| Compound | Symmetry | Case | Theory | Result |
|---|---|---|---|---|
| BeCu2SiTe4 | I-42m | - | HSE | calculated least direct gap 1.06 eV; calculated band gap with spin-orbit coupling 0.60 eV |
| Pd5Te2 | C2/m | - | r²SCAN | formation energy -0.3 eV/atom |
| Ag3Bi2In | Cmcm | - | r²SCAN+rVV10 | formation energy 0.1 eV/atom |
| Al3Os2(001) | I4/mmm | - | r²SCAN | surface energy 1.5 J/m2 |
| La17MnO36Sn6 | P1 | - | r²SCAN | shear modulus 34 GPa; Young's modulus 91 GPa |
| CaSn4Te5(0001) | R-3m | - | r²SCAN+rVV10 | surface energy 0.4 J/m2 |
| CaHf2P3 | P-3m1 | - | r²SCAN | formation energy -1.4 eV/atom |
| As2EuTi | R-3m | - | r²SCAN | formation energy -1.2 eV/atom |
| ZrTiAl | P63/mmc | - | r²SCAN+rVV10 | shear modulus 70 GPa; Young's modulus 175 GPa |
| Pt2Sr3 | R-3 | - | r²SCAN+rVV10 | formation energy -0.8 eV/atom |
| (NH4)2PtCl6 | Fm-3m | - | the study of doping limits (r²SCAN+rVV10, against HSE06's band edges) | n-type doping limit below the conduction-band bottom 0.30 eV |
| O1-NiO2 | P-3m1 | N on O's site | the study of a defect (r²SCAN+rVV10, along one configuration coordinate) | defect's Huang-Rhys factor 2.7; room-temperature width of the acceptor's emission band 0.27 eV |